DFT results

a free-standing (001) film of 12 cation layers cut from polar orthorhombic (Pca21) HfO2, polar axis c, with 2 H2O taken up on each face and 1 × (H⁺ taken off on the positive face and H⁺ added on the negative face) per 26 Å² cell | r2SCAN+rVV10 (remark: not checked against measurements) | interlayer separation Δz between cation planes 1 and 2 (plane 1 at the positive polar surface) 2.514 angstrom | interlayer separation Δz between cation planes 2 and 3 (plane 1 at the positive polar surface) 2.506 angstrom | interlayer separation Δz between cation planes 3 and 4 (plane 1 at the positive polar surface) 2.515 angstrom | interlayer separation Δz between cation planes 4 and 5 (plane 1 at the positive polar surface) 2.516 angstrom | interlayer separation Δz between cation planes 5 and 6 (plane 1 at the positive polar surface) 2.517 angstrom | interlayer separation Δz between cation planes 6 and 7 (plane 1 at the positive polar surface) 2.518 angstrom